Simulation summary

α-cristobalite SiO2(101) with 4.9 single silanols per nm², band of the antisymmetric N-C stretch of CH3 bonded to N (mixed with the rock of CH3 bonded to N; the lower in wavenumber of 2 such; one mode per cell) at the reacting site before the step O-Hf(C5H5)(NMe2)2* → O-HfH(C5H5)(NMe2)* + MeN=CH2 (earlier: HfCp(NMe2)3 binds at O-H and loses NMe2 as HNMe2), 1.6 nm² cell; rev-vdW-DF2 (remark: such values missed their lab check in r2SCAN+rVV10); vibrational frequency in the harmonic approximation: 1108 cm^-1
surface-hydroxylated α-Al₂O₃(0001) with bridge-bonded OH at an areal density of 15.3 nm⁻², band of the skeletal bend at C bonded to O and Ru (mixed with the skeletal bend at Ru bonded to six C and O; the lower in wavenumber of 2 such; one mode per cell) at the reacting site after the step Ru(chd)(CO)3 → Ru(chd)(CO)2* + CO (chd = 1,3-cyclohexadiene), in-plane cell area of 1.4 nm²; PBEsol (remark: such values missed their lab check in r2SCAN+rVV10; the product may have lower forms; less sure, as it couples to atoms that were held); vibrational frequency in the harmonic approximation: 428 cm^-1